Calculated properties

Q: What does MACE-MPA-0 (machine-learned potential) give for trigonal CGe11 (P3m1, No. 156)?
A: The volume is 22 Å³/atom.